Computed values

rev-vdW-DF2 gives the reaction H2* → 2 H* on Ru(0001) precovered with 1.3 dmpd per nm² (1.59 nm² cell, dmpd: 2,4-dimethylpentadienyl) a H-H distance in the transition state (breaking bond) of 1.10 Å, a magnitude of the transition state's imaginary frequency (rigid slab) of 617 cm-1, a net Bader charge on the adsorbate in the transition state of -0.14 e and a zero-point correction to the forward barrier of -0.05 eV.